Simulation summary

At the HISS level, a P_O center in InGaZnO4 [P2/m] (cation-ordered model, O sublattice site surrounded by 2 Ga + 2 Zn at 2.03 Å on average, spin moment 0 μB at charge +1 and 1 μB at charge 0, higher-energy local minimum at charge +1) (remark: one charge is never the lowest (negative U); from an extrapolated curve; such values missed their lab check) shows a relaxation energy in charge state 0, from the equilibrium geometry of charge state +1 of 2.99 eV.
According to r2SCAN, the (Pt_Si + H_i) complex in Si-I (spin state with total moment 1 μB for defect charge 0 and 0 μB for defect charge -1) (remark: the spin is unsure; such values missed their lab check) has a relaxation energy in charge state 0, from the equilibrium geometry of charge state -1 of 0.12 eV, a HR factor, q = 0, starting at the q = -1 geometry of 11, a 1D effective phonon energy ħΩ, charge 0, 0/-1 CCD of 11 meV, a relaxation energy in charge state -1, from the equilibrium geometry of charge state 0 of 0.12 eV, a HR factor, q = -1, starting at the q = 0 geometry of 7.9 and a 1D effective phonon energy ħΩ, charge -1, 0/-1 CCD of 15 meV.